First-principles data

When CuRhYMg (F4̄3m, No. 216) is calculated with LAK, the density of states within about 0.2 eV of the Fermi level is 0.610 states/eV per atom and the mean Fermi velocity is 5.588 10⁵ m/s.

We ran mBEEF on Ti₂Se (P6₃/mmc, No. 194) and found that its density of states within about 0.2 eV of the Fermi level is 0.697 states/eV per atom.

We ran MS0 on ScSi₂ (Cmcm, No. 63) and found that its density of states within about 0.2 eV of the Fermi level is 0.354 states/eV per atom.

When In₄BSb₅ (Imm2, No. 44) is calculated with DFT (PBEsol), the density of states within about 0.2 eV of the Fermi level is 0.062 states/eV per atom, the shear modulus (Hill average) is 24.05 GPa, the Young's modulus (Hill average) is 61.83 GPa, the Poisson's ratio (Hill average) is 0.285, the Vickers hardness (empirical estimate) is 3.632 GPa and the longitudinal speed of sound in a polycrystal is 3.697 km/s.

When PtInHf₄N₂ (P6̄m2, No. 187) is calculated with DFT (r2SCAN), the density of states within about 0.2 eV of the Fermi level is 0.472 states/eV per atom.

When SnTe (R3̄m, No. 166) (on the lattice of PtTe) is calculated with r²SCAN+rVV10, the density of states within about 0.2 eV of the Fermi level is 0.188 states/eV per atom and the mean Fermi velocity is 7.950 10⁵ m/s.

We ran hybrid DFT (HSE06) on Hg₃AuCa (I4mm, No. 107) (on the lattice of CaAuZn3) and found that its density of states within about 0.2 eV of the Fermi level is 0.332 states/eV per atom.

When AgNiTi₂ (P4/mmm, No. 123) (on the lattice of Sc2NiAg) is calculated with rSCAN, the density of states within about 0.2 eV of the Fermi level is 0.993 states/eV per atom, the mean Fermi velocity is 2.568 10⁵ m/s, the spin polarisation near the Fermi level is 10.89 % and the largest spin moment on one atom is 0.928 μB.

When Mo₂V₅ (R3̄m, No. 166) is calculated with hybrid DFT (HSE06) (remark: doubtful), the density of states within about 0.2 eV of the Fermi level is 0.874 states/eV per atom.

We ran HSE12s on Ir₂Ti₂Ca (I4/mmm, No. 139) and found that its density of states within about 0.2 eV of the Fermi level is 0.592 states/eV per atom.

We ran SCAN on ZnNi₂V (P4/mmm, No. 123) (on the lattice of VRu2Zn) and found that its density of states within about 0.2 eV of the Fermi level is 0.723 states/eV per atom, its mean Fermi velocity is 2.676 10⁵ m/s, its spin polarisation near the Fermi level is -1.67 % and its largest spin moment on one atom is 1.397 μB.

We ran DFT (r2SCAN) on In₂Ru (Fddd, No. 70) (at 3 GPa) and found that its density of states within about 0.2 eV of the Fermi level is 0.113 states/eV per atom.

We ran hybrid DFT (HSE06) on BiPtEr (F4̄3m, No. 216) (-2% biaxial strain in the (001) plane) and found that its density of states within about 0.2 eV of the Fermi level is 0.024 states/eV per atom, its spin polarisation near the Fermi level is -9.49 % and its largest spin moment on one atom is 3.020 μB.

When ordered TiIn₀.₅Ga₀.₅ (P4/mmm, No. 123) is calculated with DFT (PBEsol), the density of states within about 0.2 eV of the Fermi level is 0.761 states/eV per atom and the mean Fermi velocity is 3.222 10⁵ m/s.

We ran r²SCAN-L on CoMnCrSi (F4̄3m, No. 216) (remark: doubtful) and found that its density of states within about 0.2 eV of the Fermi level is 0.285 states/eV per atom, its mean Fermi velocity is 1.489 10⁵ m/s, its spin polarisation near the Fermi level is 97.08 % and its largest spin moment on one atom is 2.855 μB.

When Hf₃CN₂ (Immm, No. 71) (on the lattice of Ti3CN2) is calculated with DFT (PBEsol), the density of states within about 0.2 eV of the Fermi level is 0.219 states/eV per atom, the Drude plasma energy (mean over directions) is 8.337 eV and the resistivity times mean free path, ρλ (mean over directions) is 7.719 10⁻¹⁶ Ω m².